DFT results

- CH2OH/Ir(211) (methylcyclopentadienyl precoverage 1.6 nm⁻²), 1.82 nm² cell: optB88-vdW//rev-vdW-DF2 (remark: the same calculation in rev-vdW-DF2 missed its lab check on clean surfaces; an adsorbed state may be short-lived; the clean surface's cell may differ in width) change in adsorption energy from the clean surface (positive if weaker) 0.23 eV
- NH2NH/Mo(321) with 1.2 preadsorbed C6H5C2H5 per nm², 1.67 nm² cell, PhEt: ethylbenzene: rev-vdW-DF2 (remark: this method missed its lab check on clean surfaces; the clean surface's cell may differ in width) change in adsorption energy from the clean surface (positive if weaker) 0.09 eV
- Si2H6 adsorbed on Si-terminated MnP-type RhSi(011) (axes b < a < c) precovered with 4.4 CH2CHCH2 per nm², 1.58 nm² cell: optB88-vdW//rev-vdW-DF2 (remark: the same calculation in rev-vdW-DF2 missed its lab check on clean surfaces; an adsorbed state may be short-lived; it binds differently on the clean surface) change in adsorption energy from the clean surface (positive if weaker) 0.26 eV
- Sc(N(CH3)2)3 adsorbed on Al/Sc-terminated Al3Sc(111) precovered with 3.4 CH3CH(CH2)CH3 per nm², 2.03 nm² cell: r²SCAN+rVV10//rev-vdW-DF2 (remark: the same calculation in rev-vdW-DF2 missed its lab check on clean surfaces; it binds differently on the clean surface) change in adsorption energy from the clean surface (positive if weaker) 2.06 eV
- Si2Cl6 adsorbed on Si-terminated tetragonal MoSi2(112) precovered with 2.4 (CH3)3CN per nm², 1.65 nm² cell: optB88-vdW//rev-vdW-DF2 (remark: the same calculation in rev-vdW-DF2 missed its lab check on clean surfaces; the clean surface's cell may differ in width) change in adsorption energy from the clean surface (positive if weaker) 0.00 eV
- BH2 adsorbed on Ru(0001) precovered with 3.1 Me-amd per nm², 1.59 nm² cell, Me-amd: N,N'-dimethylacetamidinate: r²SCAN+rVV10//rev-vdW-DF2 (remark: the same calculation in rev-vdW-DF2 missed its lab check on clean surfaces; the clean surface's cell may differ in width) change in adsorption energy from the clean surface (positive if weaker) 0.34 eV
- H2O adsorbed on Ru/Si-terminated CsCl-type RuSi(110) precovered with 14.4 Si per nm², 0.97 nm² cell: r²SCAN+rVV10//rev-vdW-DF2 (remark: the same calculation in rev-vdW-DF2 missed its lab check on clean surfaces; it binds differently on the clean surface) change in adsorption energy from the clean surface (positive if weaker) 0.34 eV
- C2H5 adsorbed on Rh(111) precovered with hexafluoroacetylacetonate at 1.3 per nm², 1.57 nm² cell, hfac: hexafluoroacetylacetonate: r²SCAN+rVV10//rev-vdW-DF2 (remark: the same calculation in rev-vdW-DF2 missed its lab check on clean surfaces; the slab's lower magnetic state isn't used; the clean surface's cell may differ in width) change in adsorption energy from the clean surface (positive if weaker) -0.18 eV